Compound & Case & Theory & Remark & Barrier to migrate 10 Å from its lowest site [eV] \\
\hline
an extra Cr atom in hydrogenated amorphous silicon nitride (SiN:H) with 20% H & charge 0, mean over cells & DD-PBE0 on r2SCAN geometries & not checked against measurements; the glass is a bond-switching model; a lower path may be missing; the guest binds to a flaw of the glass in some cells & 2.73 \\
single Ga interstitial in low-density amorphous SiO₂ & in charge state +1, mean value across supercells & PBEsol on r2SCAN geometries & not checked against measurements; the glass is a bond-switching model & 0.40 \\